We ran DFT (PBE) on MoCr₂Si₆ in No. 21 (-0.5% equibiaxial strain in (001)) and found that its longest Mo–X distance (X = first-shell neighbor) is 2.583 Å and its strain perpendicular to the (001) plane is 0.274 %.
We ran PBE+D3(BJ) on Mo₃ReS₈ in No. 44 (-0.75% [100] uniaxial strain) and found that its longest Mo–X distance (X = first-shell neighbor) is 2.441 Å and its strain averaged over the two transverse directions is 0.165 %.
We ran DFT (PBEsol) on MoNbTi2O8 in C2/m (at 4 GPa) and found that its longest Mo–X distance (X = first-shell neighbor) is 2.019 Å and its ΔV/V is -1.664 %.
When MoTe2 in P21/m (+1.5% biaxial strain in the (001) plane) is calculated with PBE+D3(BJ), the longest Mo–X distance (X = first-shell neighbor) is 2.931 Å and the strain perpendicular to the (001) plane is -1.420 %.